First-principles data

| compound | system | functional | remark | quadrupole coupling C_Q of ²H [MHz] | field-gradient asymmetry η |
|---|---|---|---|---|---|
| amorphous InGaZnO4 (cooled at 3 K/ps) | H atom (of a hydroxyl; nearest O at 0.962 and 2.29 Å; its O has Zn at 1.99 Å (which has 4 O), In at 2.32 Å (6 O)) at interstitial H (charge -1; as a hydroxyl; nearest metals Zn at 2.5 Å, Ga at 2.7 Å, Ga at 2.8 Å, Zn at 2.8 Å and In at 2.9 Å) | LAK on r2SCAN geometries | such values missed their lab check, which had only other elements; a learned potential made the glass; metals trap two of the electrons, and in HSE06 such forms are almost never as stable as charge +1 | 0.312 | 0.01 |